compound  system  method  remark  mean ICOHP of the intact back bonds to Cu before the modification (lifted surface Cu bonded to 2 O of the added atoms) [eV]  mean ICOHP of the intact back bonds to Cu after the modification (lifted surface Cu bonded to 2 O of the added atoms) [eV]
O-covered Cu(110) at a coverage of 22.3 O atoms/nm², starting from the clean surface  0.72 nm² cell  r2SCAN+rVV10  a rebuilt layer, which a real surface needn't reach; from a provisional projection; r2SCAN+rVV10's magnetism here may be an artefact  -0.98  -0.56